compound & symmetry & case & theory & remark & result \\
\hline
Rh2Al3 & P-3m1, no. 164 & - & WC & doubtful: it includes the strain energy of another functional's geometry & formation energy from the elements -0.82 eV atom⁻¹ \\
CuAgAl2Te4 & P1, no. 1 & (001) in-plane biaxial strain of +1% & HSE06 & - & calculated smallest valence-to-conduction band gap at the same k-point 0.820 eV; elastic strain energy 1.357 meV/atom; direction-averaged in-plane stress σ_ip (positive for tension) 1.098 GPa \\
Cr7Ga3 & C2/m & +3% uniaxial strain along [010] & PBEsol & doubtful & total magnetic moment per atom 0.26 Bohr magnetons per atom \\
Ti4GaSn & P-6m2, no. 187 & (0001) in-plane biaxial strain of -0.5% & r²SCAN & - & a 4.603 angstrom; c lattice constant 5.566 angstrom; D_calc 6.178 g/cm3; average nearest-neighbor distance 2.684 angstrom; minimum first-shell coordination distance d_min of Sn 2.657 angstrom; distance from Sn to its farthest first-shell neighbor 3.010 angstrom \\